Computed values

Task: estimate the r²SCAN result for Al3Ir2NiTi2Hf [Amm2, #38].
Answer: electrons per atom (filled shells, Ir 5d) 7.9, band centre from the Fermi level (filled shells, Ir 5d) -3.44 eV, electrons per atom (filled shells, Al 3p) 2.4 and band centre from the Fermi level (filled shells, Al 3p) -3.34 eV

Q: What does r²SCAN+rVV10 give for C18H8Ag3N3O3 [C2/c, #15]?
A: The electrons per atom (filled shells, N 2p) is 3.0, the band centre from the valence band top (filled shells, N 2p) is -5.00 eV, the electrons per atom (filled shells, H 1s) is 0.7 and the band centre from the valence band top (filled shells, H 1s) is -6.20 eV.